Q: What does r²SCAN+SOC give for Sn₈Pd₅Au₃ (Pm, No. 6)?
A: The density of states within about 0.4 eV of the Fermi level is 0.358 states/eV per atom.